Computed values

rhombohedral Ra$_3$Lu$_4$O$_9$ (radium lutetium oxide) (space group R$\bar{3}$m), (01$\bar{1}$2)-oriented surface by DFT-r2SCAN => ionization potential 3.93 eV